## LiSiF5 (P-1)
r2SCAN+rVV10 results
magnetic moment per atom: 0.00 μB/atom

## intermetallic Nb2Fe3Co (P6_3/mmc)
r2SCAN+rVV10 results
remark: the magnetic order is undecided
magnetic moment per atom: 1.45 μB/atom